formula, symmetry, system, method, remark, result, lab value
intermetallic Co2Pt, -, "(110)-cut slab, around 7 Å thick, {100} surface in the parent cubic setting, substitutional Fe on the outermost Co sites", r2SCAN meta-GGA, -, magnetic moment 1.82 μB/atom, -
SiO2 (silicon dioxide), No. 72, "Zn dopant on a Si site (ZnSi) (site 2 of 2), 1-in-12 replacement", HSE06 hybrid DFT, -, lattice constant a 5.124 Å; lattice constant b 10.86 Å; lattice constant c 9.010 Å; mean distance from the doped site to its 4 nearest neighbours 1.904 Å; change in volume per atom 2.340 %, -
Ir, P63/mmc, "(0001) surface, 4.4 Å film", HISS, -, density of states within about 0.2 eV of the Fermi level 0.669 states/eV per atom, -
intermetallic V8Mo, No. 139, -, PET-MAD-S 1.6 (machine-learned potential), -, formation energy -0.05 eV/atom, -
CuZrF6 (copper(II) hexafluorozirconate), No. 12, -, mBEEF, doubtful: it includes the strain energy of another functional's geometry, formation energy -3.18 eV/atom, -
OsSi (osmium monosilicide), No. 221, "neutral Si vacancy (VSi), 32-atom supercell, Si-rich conditions", r2SCAN meta-GGA, doubtful, formation energy 1.43 eV, -
LiTiSi2O6 clinopyroxene, No. 15, -, GGA-PBEsol, -, volume 10.5 Å³/atom, -
AgInSSe, No. 24, "Ge dopant on an In site (GeIn), 1-in-8 replacement", r2SCAN meta-GGA, -, calculated widest gap near the Fermi level 0.379 eV; calculated gap between filled and empty levels 0.000 eV, -
Nb4GaSb2 (niobium gallium antimonide), No. 140, -, GGA-PBEsol, -, calculated band gap 0.00 eV, -
intermetallic In4Bi3, No. 148, "neutral C interstitial (C_i), 28-atom supercell", r2SCAN meta-GGA, -, largest shift of a host atom 0.639 Å, -
intermetallic Sc5PtIn4(110) surface, No. 123, 9.2 Å thin film, HSE12s, -, work function 3.74 eV, -
intermetallic Sr4CaAl9, No. 166, "Ga dopant on an Al site (GaAl) (site 1 of 3), 3.7% Ga substitution", GGA-PBEsol, -, density of states within about 0.4 eV of the Fermi level 0.456 states/eV per atom, -
In5Al2As7 (indium aluminum arsenide), No. 1, "neutral In-on-As antisite (InAs) (site 6 of 7), relative to the pure elements, supercell of 28 atoms", GGA-PBEsol, -, formation energy 2.26 eV, -
IrWO5 (iridium tungsten oxide), No. 38, "neutral Ir vacancy (VIr), relative to the pure elements, supercell of 28 atoms", vdW-DF-cx, doubtful: it includes the strain energy of another functional's geometry, formation energy 1.21 eV, -
intermetallic V6CrOs5, No. 71, -, r²SCAN+rVV10, -, formation energy -0.32 eV/atom, -
InAl4As4Sb(11-20) surface, No. 160, 6.2 Å thin film, HISS, -, ionization potential 5.75 eV, -
Ta3Nb2Se4 (tantalum niobium selenide), No. 8, -, DFT-LDA, doubtful: it includes the strain energy of another functional's geometry, formation energy -0.62 eV/atom, -
VSn2PtS8, Cm, "sheet, 1 layer", rVV10, -, largest spin moment on one atom 1.035 μB, -
Mn2CoAl, F-43m, -, AM05, "doubtful: the moment doesn't fit the electron count, so bands are partly filled on this k-mesh", largest spin moment on one atom 3.185 μB, -
V8N (vanadium nitride), No. 136, -, GGA-PBEsol, -, elastic constant C33 354.4 GPa; elastic constant C44 57.68 GPa; Poisson's ratio (Hill average) 0.353; longitudinal speed of sound in a polycrystal 6.983 km/s; transverse speed of sound in a polycrystal 3.327 km/s; elastic Debye temperature 485.0 K, -
Rb3HCl2, -, "(11-20) film, about 9 Å thick ({110} on the underlying cubic axes), with K for the outermost Rb", r2SCAN meta-GGA, -, ionization potential 4.01 eV, -
delafossite copper(I) aluminate, No. 166, "Rh dopant on an Al site (RhAl), 1-in-7 replacement", DD-RSH-CAM, -, calculated widest gap near the Fermi level 4.433 eV; calculated gap between filled and empty levels 4.433 eV, -
Zr3Ta5C8 (zirconium tantalum carbide), No. 8, "neutral O interstitial (O_i), relative to the pure elements, supercell of 48 atoms", rMS-RPBEl, doubtful: it includes the strain energy of another functional's geometry, formation energy 1.68 eV, -
intermetallic Ta3WMo2(101) surface, No. 123, 9.1 Å thin film, HISS, -, work function 3.76 eV, -
intermetallic VFe2Sn3, No. 65, -, GGA-PBEsol, -, volume 18.0 Å³/atom, -
BaNbAs (barium niobium arsenide), No. 129, "neutral native Ba interstitial (Ba_i), 48-atom supercell", HSE06 hybrid DFT, -, density of states within about 0.4 eV of the Fermi level 0.399 states/eV per atom, -
CdZn3S3Te, R3m, "neutral Cd-on-Zn antisite, 32-atom cell, from the pure elements", SevenNet-l3i5 (machine-learned potential), -, formation energy 0.24 eV, -
BaCu2S2 (barium copper sulfide), No. 62, "(001)-oriented surface, 5.1 Å thin film", r²SCAN+D4, -, calculated smallest direct gap 0.892 eV, "bulk BaCu2S2 (α, Pnma): band gap = 2.3 eV"
GdCu2Ge2 (gadolinium copper germanide), No. 139, "(100)-oriented surface, 6.0 Å thin film", r²SCAN+SOC, -, "density of states within about 0.2 eV of the Fermi level 0.479 states/eV per atom; largest spin moment on one atom 6.943 μB; largest orbital moment on one atom, in size 0.009 μB", -
D03-ordered triiron aluminide, -, "neutral H interstitial (H_i), 32-atom supercell, Al-rich conditions", r2SCAN meta-GGA, -, formation energy 0.44 eV, -
antiperovskite Rb3AuO, Pm-3m, "neutral H interstitial, 40-atom cell, from the pure elements", r²SCAN+D3(BJ), doubtful, formation energy 0.91 eV, -
intermetallic Mg2Y3In(10-10) surface, No. 164, 9.1 Å thin film, GGA-PBEsol, -, work function 3.35 eV, -